Simulation summary

Formula; Symmetry; System; Method; Surface energy [J/m^2]
cubic V5Sr3O12; Ia-3d; (1 0 0) slab; r²SCAN; 0.99
Mn2FeGe; F-43m; (111) surface; r²SCAN; 1.70